Simulation summary

monoclinic Li4Ca2MgSi2N6 [C2/m, monoclinic], temperature: 300, mass of: Ca, mass: 87.6 / Boltzmann equation in r²SCAN, with Ca's mass set to 87.6 / orientation-averaged phonon thermal conductivity at 300 K from the Boltzmann transport equation using r²SCAN and a modified mass for one element: 6.10 W/m·K / maximum directional κ_L at 300 K from the r2SCAN phonon Boltzmann transport equation with one element's mass modified: 7.89 W/m·K / r2SCAN BTE phonon thermal conductivity κ_ph in the direction of poorest heat conduction at 300 K, with one element assigned a different mass: 4.81 W/m·K / κ_lat anisotropy ratio (max/min) at 300 K from the r2SCAN phonon BTE with mass substitution on a single element: 1.64 / isotopically pure average lattice thermal conductivity at 300 K (r2SCAN, BTE, one element's mass changed): 6.22 W/m·K / mean phonon Γ/ω at 300 K (r2SCAN BTE, atomic mass of one species altered): 2.30 %
Mg3CrN4 [Pmn21], temperature: 300, mass of: Cr, mass: 96.0 / Boltzmann equation in r²SCAN, with Cr's mass set to 96 / orientation-averaged phonon thermal conductivity at 300 K from the Boltzmann transport equation using r²SCAN and a modified mass for one element: 28.36 W/m·K / maximum directional κ_L at 300 K from the r2SCAN phonon Boltzmann transport equation with one element's mass modified: 30.89 W/m·K / r2SCAN BTE phonon thermal conductivity κ_ph in the direction of poorest heat conduction at 300 K, with one element assigned a different mass: 23.78 W/m·K / κ_lat anisotropy ratio (max/min) at 300 K from the r2SCAN phonon BTE with mass substitution on a single element: 1.30 / isotopically pure average lattice thermal conductivity at 300 K (r2SCAN, BTE, one element's mass changed): 29.07 W/m·K / mean phonon Γ/ω at 300 K (r2SCAN BTE, atomic mass of one species altered): 0.88 %
KSn3As3 [Pnma], temperature: 300, mass of: K, mass: 85.5 / Boltzmann equation in r²SCAN+rVV10, with K's mass set to 85.5 / orientation-averaged phonon thermal conductivity at 300 K from the Boltzmann transport equation using r²SCAN and a modified mass for one element: 1.31 W/m·K / maximum directional κ_L at 300 K from the r2SCAN phonon Boltzmann transport equation with one element's mass modified: 2.86 W/m·K / r2SCAN BTE phonon thermal conductivity κ_ph in the direction of poorest heat conduction at 300 K, with one element assigned a different mass: 0.36 W/m·K / κ_lat anisotropy ratio (max/min) at 300 K from the r2SCAN phonon BTE with mass substitution on a single element: 7.98 / isotopically pure average lattice thermal conductivity at 300 K (r2SCAN, BTE, one element's mass changed): 1.34 W/m·K / mean phonon Γ/ω at 300 K (r2SCAN BTE, atomic mass of one species altered): 1.32 %
trigonal Mg2Ga2S5 [P-3m1, trigonal], temperature: 300, mass of: Ga, mass: 115.0 / Boltzmann equation in r²SCAN+rVV10, with Ga's mass set to 115 / orientation-averaged phonon thermal conductivity at 300 K from the Boltzmann transport equation using r²SCAN and a modified mass for one element: 9.09 W/m·K / maximum directional κ_L at 300 K from the r2SCAN phonon Boltzmann transport equation with one element's mass modified: 12.96 W/m·K / r2SCAN BTE phonon thermal conductivity κ_ph in the direction of poorest heat conduction at 300 K, with one element assigned a different mass: 1.35 W/m·K / κ_lat anisotropy ratio (max/min) at 300 K from the r2SCAN phonon BTE with mass substitution on a single element: 9.57 / isotopically pure average lattice thermal conductivity at 300 K (r2SCAN, BTE, one element's mass changed): 9.44 W/m·K / mean phonon Γ/ω at 300 K (r2SCAN BTE, atomic mass of one species altered): 1.36 %